Calculated properties

1. ZnO(0001) (wurtzite, hydroxylated, 5.6 bridging OH/nm²), surface Zn atom (bonded to 4 O; 1.3 Å below the adsorbate-free surface's top heavy atom; one of 3 alike) beside intact adsorbed Hf(NMe2)4, adsorption density 0.92 nm⁻²: r²SCAN ΔSCF on r²SCAN+rVV10 geometries (remark: its lab check passed, but had no case like this; the slab has an unscreened polarization field; the slab's own field lowers the top's lines by roughly 0.2 eV against the substrate's; its calibration, in a metal, may not carry over; a bond of the surface opens; less sure, as electrons probably drifted into a level that the hole pulls down) E$_{B}$(Zn 2p3/2) (adsorbate-free surface E$_{vac}$ = 0, calibrated to one experimental line) 1024.55 eV